Simulation summary

Formula; Space group; Theory; Conduction-band effective mass [m_0]
KLuS2; R-3m; r2SCAN meta-GGA; 0.54
SrAlSiH; P3m1; r2SCAN meta-GGA; 0.35